- MgZrPdZn (F-43m): PBEsol+DMFT largest lasting magnetic moment of any d shell in the paramagnetic regime 0.015 μB, maximum instantaneous local moment of a d shell 0.710 μB, quasiparticle mass enhancement 1.004